At the DD-PBE0 level, LiHg₂InSe₂S₂ (C2, #5) (1/1 superlattice) shows a computed bandgap of 1.28 eV.
According to TASK, SnSi₄C (Cm, #8) has a computed bandgap of 0.00 eV.
At the r2SCAN level, MgAgP (P4/nmm, #129) shows a computed bandgap of 0.00 eV.
According to BEEF-vdW, Sr₂Mg₄CuAu (Amm2, #38) (1/1 superlattice) has a computed bandgap of 0.00 eV.
At the LDA (VWN) level, a 2D sheet of nickel dioxide (bilayer, parallel stacking, O over Ni) shows a computed bandgap of 1.07 eV.
According to mTASK, Ba₂MoWO₈ (P2/c, #13) (2/2 superlattice) has a computed bandgap of 5.45 eV.
According to r2SCAN, LaCo2BC (I4mm) has a computed bandgap of 0.00 eV.
At the HSE06 level, CaPd₂GeSi (I4mm, #107) shows a computed bandgap of 0.00 eV.
At the HSE06 level, Ag2Zn2InGa (Pm) shows a computed bandgap of 0.00 eV.
At the sX-LDA level, PtPdSi (P4/nmm, #129) shows a computed bandgap of 0.00 eV.
According to HSE06, KBaP (F4̄3m, #216) has a computed bandgap of 1.77 eV.
According to HISS, Pd₆SeS (C2/m, #12) (2/2 superlattice) has a computed bandgap of 0.00 eV.
At the PBEsol level, CdInBiSe (R3m, #160) shows a computed bandgap of 0.00 eV.
At the HSE06 level, AgAuGa2S4 (I-4) (1 + 1 superlattice) shows a computed bandgap of 1.47 eV.
At the PBEsol level, VCrN (P-31m) (2 + 2 superlattice) shows a computed bandgap of 0.00 eV.
At the optB88-vdW level, Zr₃Pb (P6₃/mmc, #194) shows a computed bandgap of 0.00 eV. In the lab, Zr3Pb (A15, Pm-3n) shows a band gap of 0 eV (a metal, no gap).
At the PBEsol level, Co₂HfSiGe (I4mm, #107) (1/1 superlattice) shows a computed bandgap of 0.00 eV.
At the r2SCAN level, KNbO3 (Pm-3m) shows a computed bandgap of 1.93 eV.
According to DD-r2SCANH, ramsdellite TiO2 (Pnma) has a computed bandgap of 4.36 eV. As measured, TiO2 (phase not stated) has a band gap of 3.0 eV (bulk).
According to PBE0, CsRbCu₂SSe (Amm2, #38) (1/1 superlattice) has a computed bandgap of 3.37 eV.
At the MS0 level, AuInGeSe2S2 (C2) (3 + 3 superlattice) shows a computed bandgap of 0.97 eV.
At the HSE06 level, BaSrO₂ (P6̄m2, #187) (1/1 superlattice) shows a computed bandgap of 4.11 eV.
At the r2SCAN+D3(BJ) level, TiPt2Se3S3 (R-3) (2 + 2 superlattice) shows a computed bandgap of 0.93 eV.
According to r2SCAN, CsRbH₂Te₂ (P2₁/m, #11) (2/2 superlattice) has a computed bandgap of 2.94 eV.